First-principles data

crystal; symmetry; system; functional; nearest-neighbour distance of Zn in the bulk, charge state +2 [Å]; Löwdin atomic charge on Zn in the bulk (q = +2) [e]
AlP; F-43m, no. 216; Zn interstitial at the Al-core 30° Shockley partial dislocation, Burgers vector 1/6⟨112⟩, line along ⟨110⟩, glide plane (111), core structure: glide set, with its core atoms paired along the line, one defect per 15.5 Å of line; r2SCAN; 2.39; 1.43